Simulation summary

PdCuAu3 (Cm) by LDA (remark: doubtful: it includes the strain energy of another functional's geometry) -> enthalpy of mixing ΔH_mix from the I4/m end members PdCu4 and PdAu4 -0.503 meV/atom